First-principles data

Compound	Symmetry	Case	Functional	Volume [Å3/atom]
Rb2SiSb2	Ibam, No. 72	-0.5% (010) biaxial strain	DFT (PBEsol)	37.8